Simulation summary

Crystal & Functional & Remark & n-SBH [eV] & p-SBH [eV] \\
\hline
P63/mmc Tc(10-10) on Fm-3m CsH(100) & r²SCAN+rVV10 with HSE06 band edges & this method failed a lab check: a barrier's change between two metals on one substrate & 0.266 & 2.96 \\